With DFT (PBEsol), we obtain for CaAu2AlS4 in I-42m a mean atomic volume of 19.9 Å^3/atom.